Simulation summary

CsSi3P2 (Fdd2)
functional: r2SCAN+rVV10
volume: 24.3 Å^3/atom

Bi₇La₈Ru₂ (R3̄m, rhombohedral)
functional: r2SCAN
volume: 34.3 Å^3/atom

InMg₃Te₄ (R3̄m, rhombohedral)
functional: r2SCAN
volume: 27.4 Å^3/atom

Ba₂O₅Ti (P2₁2₁2₁, orthorhombic)
functional: r2SCAN
volume: 15.9 Å^3/atom